{"formula": "Ti2S3Se", "sg": "P-3m1, No. 164", "xc": "rVV10", "elastic constant C33 [GPa]": 42.77, "elastic constant C44 [GPa]": 12.66, "Poisson's ratio (Hill average)": 0.237}
{"formula": "Fe2PtPd", "sg": "Cmmm, No. 65", "xc": "DFT-r2SCAN", "Poisson's ratio (Hill average)": 0.317, "longitudinal speed of sound in a polycrystal [km/s]": 4.984, "transverse speed of sound in a polycrystal [km/s]": 2.582, "elastic Debye temperature [K]": 358.6}